Computed values

| Compound | Symmetry | Case | Theory | Result |
|---|---|---|---|---|
| TeSe2 | C2 | sheet, 3 layers | DFT-LDA | conduction band minimum below the vacuum level 4.20 eV |
| (100)-oriented AuRa2O3 surface | Immm | 7.7 Å film | DFT (r2SCAN) | surface formation energy 0.82 J m⁻² |